Simulation summary

tetragonal BNdPt3 [P4mm]
functional: DFT (r2SCAN)
remark: 4f moments left out
net magnetization: 0.00 μB per atom

GaAlN2 [Pna21]
functional: r²SCAN+rVV10
net magnetization: 0.00 μB per atom

tetragonal BaSrTi2O6 (BST 50/50) [P4/mmm]
functional: hybrid DFT (HSE06)
net magnetization: 0.00 μB per atom

ScAuSi [F-43m]
functional: DFT (r2SCAN)
net magnetization: 0.00 μB per atom

monoclinic ordered ZnTe0.5S0.5 [Cm]
functional: DFT (r2SCAN)
net magnetization: 0.00 μB per atom

hexagonal B2Li4Si [P-6m2]
functional: DFT (r2SCAN)
net magnetization: 0.00 μB per atom

rhombohedral H2Mg3O2 [R-3m]
functional: r²SCAN+rVV10
net magnetization: 0.00 μB per atom

trigonal BrCl2O3TmY2 [P-3m1]
functional: r²SCAN+D4
remark: 4f moments left out
net magnetization: 0.00 μB per atom

cubic RuSiV2 [F-43m]
functional: DFT (r2SCAN)
net magnetization: 0.49 μB per atom

monoclinic CdMgTe4Zn2 [Cm]
functional: r²SCAN+rVV10
net magnetization: 0.00 μB per atom

ErScSeS2 [Pnma]
functional: DFT (r2SCAN)
remark: 4f moments left out
net magnetization: 0.00 μB per atom

rhombohedral MoP4Si [R3m]
functional: DFT (r2SCAN)
net magnetization: 0.00 μB per atom

tetragonal AgCs8 [I4/m]
functional: DFT (r2SCAN)
net magnetization: 0.00 μB per atom

hexagonal C2HfW [P63/mmc]
functional: DFT (r2SCAN)
net magnetization: 0.00 μB per atom

tetragonal MoV2 [I4/mmm]
functional: DFT (r2SCAN)
net magnetization: 0.00 μB per atom

trigonal GeScSe3 [P-31m]
functional: r²SCAN+rVV10
net magnetization: 0.00 μB per atom